PBEsol ΔSCF on r2SCAN geometries predicts that Nb on Mo's site next to interstitial H in 2H-MoS2 (P63/mmc) (2H polytype, at the measured lattice, charge 0, atom: Nb with 6 S at 2.42 to 2.46 Å, part of the defect) (remark: such values missed their lab check, which had only other elements) has a Nb 3d BE shift referenced to the niobium-on-molybdenum defect with charge -1 of 0.49 eV.
HSE06 ΔSCF on r2SCAN geometries predicts that a niobium–magnesium defect pair (Nb_{Zr}–Mg_{Zr}) in baddeleyite (zirconium dioxide) (charge -1, atom: Nb with 7 O at 1.85 to 2.34 Å, part of the defect) (remark: such values missed their lab check, which had only other elements) has a Nb 3d BE shift referenced to the niobium-on-zirconium defect with charge +1 of -0.50 eV.